Q: What does TM give for a (010)-oriented Ga surface (space group Cmcm, orthorhombic) (8.0 Å thick layer) (remark: doubtful: it includes the strain energy of another functional's geometry)?
A: The specific surface energy is 0.94 J/m².
Measurements on Ga (Cmce) find a mean surface energy of 0.767 J/m² (283 to 293 K).

Q: What does PET-OMAD-S (machine-learned potential) give for a (100)-oriented Hg3Zn2Te5 surface (space group Imm2, orthorhombic) (6.7 Å thick layer)?
A: The specific surface energy is 0.22 J/m².

Q: What does PET-OMat-S (machine-learned potential) give for the (110) surface of ScHf3Pt2 (space group Pmc21) (7.9 Å film)?
A: The specific surface energy is 1.78 J/m².

Q: What does PBEsol give for a (110)-oriented B2 ScIr surface (space group Pm-3m, cubic) (6.8 Å thick layer)?
A: The specific surface energy is 2.03 J/m².

Task: estimate the LAK result for a (110)-oriented MgLa2O4 surface (space group Cmce, orthorhombic) (12.5 Å thick layer) (remark: doubtful: it includes the strain energy of another functional's geometry).
Answer: specific surface energy 1.47 J/m²

Q: What does PET-OMAD-S (machine-learned potential) give for a (100)-oriented Sc5SiSe4 surface (space group I4/m, tetragonal) (4.3 Å thick layer)?
A: The specific surface energy is 1.06 J/m².

Q: What does PBEsol give for a (110)-oriented YbHg surface (space group Pm-3m, cubic) (15.6 Å thick layer)?
A: The specific surface energy is 0.89 J/m².

Q: What does PET-OMat-S (machine-learned potential) give for a (110)-oriented IrGeP surface (space group Pmn2_1, orthorhombic) (10.1 Å thick layer)?
A: The specific surface energy is 1.08 J/m².

Task: estimate the HISS result for a (110)-oriented Nb5Mo surface (space group P4/mmm, tetragonal) (6.9 Å thick layer) (remark: doubtful: it includes the strain energy of another functional's geometry).
Answer: specific surface energy 2.61 J/m²

Q: What does SG4 give for a (110)-oriented ZrPtIn surface (space group F-43m, cubic) (4.5 Å thick layer) (remark: doubtful: it includes the strain energy of another functional's geometry)?
A: The specific surface energy is 1.56 J/m².

Q: What does HSE06 give for the (100) surface of Nb2Rh (space group I4/mcm) (9.3 Å film) (remark: doubtful: it includes the strain energy of another functional's geometry)?
A: The specific surface energy is 2.60 J/m².

Q: What does HSE06 give for a (001)-oriented Pb2STe surface (space group C2/m, monoclinic) (14.3 Å thick layer)?
A: The specific surface energy is 0.23 J/m².

Task: estimate the HSE06 result for the (001) surface of TiAl12 (space group Im-3) (3.8 Å film) (remark: doubtful: it includes the strain energy of another functional's geometry).
Answer: specific surface energy 1.16 J/m²

Task: estimate the r²SCAN result for a (010)-oriented CdHg4SSe4 surface (space group Imm2, orthorhombic) (6.5 Å thick layer).
Answer: specific surface energy 0.26 J/m²

Q: What does r2SCAN+rVV10 give for the (100) surface of K2MgH4 (space group I4/mmm) (10.0 Å film) (remark: doubtful: it includes the strain energy of another functional's geometry)?
A: The specific surface energy is 0.47 J/m².

Q: What does CHGNet 0.3.0 (machine-learned potential) give for a (10-11)-oriented hcp Ni surface (space group P6_3/mmc, hexagonal) (3.7 Å thick layer)?
A: The specific surface energy is 2.00 J/m².
Measurements on Ni (Fm-3m) find a mean surface energy of 1.73 J/m².